DFT results

Mg3ZnSeS2Te (space group Fmm2); MS-PBEl (remark: doubtful: it includes the strain energy of another functional's geometry); E_rel (reference: Pmm2 ordering, 57% unlike pairs): -12.60 meV atom⁻¹